Simulation summary

r²SCAN+rVV10 run on mono-Cl-terminated Si(100)-(2×1) (one Cl bonded to each dimer atom), etch step Cl2(g) → Cl (held as an anion, near the surface but with no covalent bond to it) + Cl (on the site's own Si and its neighbour Ge), with the surface's Si-Ge (the named bond) parted (the first reaction of Cl2 near the Si-Ge dimer bond of (*Ge)2(*GeCl)SiCl; Ge in place of three of the site's Si neighbours), surface unit cell of 1.18 nm² finished: Cl···Cl separation in the transition state, a bond that is broken = 2.11 Å, ν_imag of the transition state (lower bound) = 77 1/cm